compound	functional	result
B atom moving along the Si(II)–O–Ge linkage, with Ge in place of Si(IV), in model B of the interface between Si(001) and SiO$_2$ strained by -1.2% (across 21, 150° Si–O–Si angle)	hybrid DFT (HSE06)	reaction energy ΔE for the diffusion step -0.420 eV; migration barrier 0 eV
reaction in which AlI inserts into the bond between H$_3$C and SiH$_3$	CCSD(T) at the basis limit	E(TS) − E(separated reactants) for insertion 171.63 kJ mol⁻¹; energy change of the reaction -72.66 kJ mol⁻¹
O/Ag(111) system at an applied strain of +5%	BEEF-vdW (VASP, free layers: 3, k points: 16, layers: 7)	E$_{ads}$(O) at 1/4 ML -0.68 eV; differential adsorption energy of oxygen on going from 1/4 to 1/2 monolayer 0.4 eV
P-doped a-Ti$_{0.62}$(Si,Ge)0.38/Si$_{0.5}$Ge$_{0.5}$ contact (sample 1, dopant on Ge site 4 of the film, next to 4 Ti, 1 Ge and 2 Si)	PET-MAD (a learned potential, unrelaxed)	segregation energy relative to the bulk -0.58 eV
O-doped Mo Σ7(123) GB (tight substitutional site, 2× cell)	LDA (Quantum ESPRESSO, on a learned potential's structure, mesh ang: 32)	per-defect segregation energy -2.12 eV; grain boundary energy 1.15 J m⁻²
Al impurity occupying Si site 5 in layer 1 of an amorphous Ti$_{0.50}$Si$_{0.50}$ contact to Si (2 Ti and 3 Si neighbors, wide sample 9)	r²SCAN (VASP, relaxed, k points: 3)	segregation energy relative to the bulk -1.39 eV; change in electron barrier height (ΔΦ$_B$,n) 0.022 eV; volume change on adding the dopant 10.8 Å3
(10$\bar{1}$1) grain boundary in ruthenium with carbon occupying interstitial position 1	LDA (CP2K, on a learned potential's structure)	resistance-area product 0.636 fΩ m²
O2 on Ru(0001) at +2% strain, with oxygen at 3/4 ML	r²SCAN (our DFT code, free layers: 2, k points: 12, layers: 4, vacuum ang: 18)	O$_2$ dissociation activation energy E$_a$ 0.03 eV; O$_2$ dissociative adsorption energy E$_{ads}$ -3.67 eV; initial work function before O$_2$ adsorbs 6.40 eV
oxygen on W(110), after 114 L of O2 at 400 K	kinetic Monte Carlo on r²SCAN (VASP, runs: 64)	θ$_O$ 0.75 ML
oxygen on Nb(110), after 33.6 L of O2 at 450 K	r²SCAN (VASP)	adsorption energy E$_{ads}$ of the final O adatoms -4.67 eV; mean ΔE$_{ads}$ per adsorbed O atom -4.90 eV
(10$\bar{1}$3) grain boundary in ruthenium with oxygen occupying interstitial position 1	r²SCAN (our DFT code, on a learned potential's structure, mesh ang: 32)	per-defect segregation energy -0.81 eV; grain boundary energy 0.24 J m⁻²
adsorbed oxygen on a single-layer Mo skin on Ag(111)	the mean of r²SCAN and BEEF-vdW	E$_{ads}$(O) at 1/4 ML -4.70 eV; differential adsorption energy of oxygen on going from 1/4 to 1/2 monolayer -4.58 eV; adsorption energy of oxygen on increasing the coverage from 1/2 to 1 ML -3.88 eV; Φ(1/4 ML) − Φ(clean) -0.53 eV; perpendicular stretch frequency ν$_⊥$ of O adatoms at 1/4 ML 427 cm-1; E(swapped) − E(unswapped) for the top two layers under oxygen 1.7 eV atom⁻¹
Mo Σ3(111) grain boundary with C at interstitial site 1 (3-fold supercell)	LDA (CP2K, unrelaxed, basis: double-ζ polarised, mesh ang: 28, reach ang: 12, transmission mesh ang: 130)	resistance-area product 0.807 fΩ m²
B for Si in plane 4 (site 2, with 4 Si as neighbours) at a contact of amorphous Ti0.50Si0.50 on Si, sample 22	HSE06 (VASP, unrelaxed)	segregation energy relative to the bulk -0.4 eV; change in electron barrier height (ΔΦ$_B$,n) 1.097 eV
As for Si in plane 3 (site 1, with 4 Si as neighbours) at a contact of amorphous Ti0.33Si0.67 on Si, sample 2	DFT (r2SCAN)	volume change on adding the dopant 3.25 Å3; E$_{res}$ after dopant removal 0.0013 eV; absolute residual volume change after dopant removal 0.70 Å3
O$_2$/Al(111) (θ$_O$ = 1/4 ML)	BEEF-vdW (Quantum ESPRESSO, free layers: 2, k points: 12, layers: 4)	O$_2$ dissociation activation energy E$_a$ 0.00 eV; O$_2$ dissociative adsorption energy E$_{ads}$ -9.37 eV; initial work function before O$_2$ adsorbs 4.19 eV
Σ = 11 (113) CSL boundary in copper with one O atom in each of voids 1 and 2	DFT (r2SCAN)	per-defect segregation energy -0.82 eV; grain boundary energy -2.12 J m⁻²; GB excess volume 1.75 Å; resistance-area product 1.437 fΩ m²
Σ3(112) GB in pure Cu	DFT (r2SCAN)	grain boundary energy 0.679 J m⁻²; GB excess volume 0.130 Å; resistance-area product 0.105 fΩ m²
Sb substituting for Si in plane 2 (site 1, 4 Si neighbors) at the a-Pt$_{0.50}$Si$_{0.50}$/Si interface, sample 1	DFT (r2SCAN)	volume change on adding the dopant 7.95 Å3; E$_{res}$ after dopant removal 0.00087 eV; absolute residual volume change after dopant removal 0.027 Å3
oxygen on a monolayer of Rh on Ir(111), after 255 L of O2 at 200 K	r²SCAN (VASP, hop ceiling: 0.3)	adsorption energy E$_{ads}$ of the final O adatoms -1.69 eV; mean ΔE$_{ads}$ per adsorbed O atom -1.87 eV
amorphous Ni$_{0.50}$(Si,Ge)0.50 contact on Si$_{0.5}$Ge$_{0.5}$ (sample 2) with the Ge atom at site 3 of layer 1 (coordinated to 1 Ni, 1 Ge and 2 Si) replaced by P	r²SCAN (VASP, unrelaxed, k points: 2)	segregation energy relative to the bulk -0.85 eV; change in electron barrier height (ΔΦ$_B$,n) -0.249 eV
substitutional boron impurity at the amorphous-Co$_{0.50}$Si$_{0.50}$-on-Si contact (sample 1, atomic plane 1, Si site 1, first shell of 3 Co and 2 Si)	r²SCAN (VASP, unrelaxed, k points: 2, spin: False)	segregation energy relative to the bulk -0.59 eV; change in electron barrier height (ΔΦ$_B$,n) 0.01 eV
Sn in a void of the film (site 1, with 4 Ti and 5 Si as neighbours) at a contact of amorphous Ti0.50Si0.50 on Si, sample 23	HSE06 (our DFT code, unrelaxed, k points: 2, spin orbit: False)	segregation energy relative to the bulk 0.79 eV; change in electron barrier height (ΔΦ$_B$,n) -0.187 eV
Sn for Si in plane 1 (site 1, with 3 Ti, 2 Ge and 1 Si as neighbours) at a contact of amorphous Ti0.62(Si,Ge)0.38 on Si0.5Ge0.5, sample 3	r²SCAN (VASP, relaxed, k points: 4, spin orbit: False)	segregation energy relative to the bulk -0.38 eV; change in electron barrier height (ΔΦ$_B$,n) -0.06 eV; volume change on adding the dopant 8.03 Å3